Within r²SCAN, tetragonal AlZnSbO [P4/nmm, No. 129] is found to have a V/N of 16 Å^3/atom.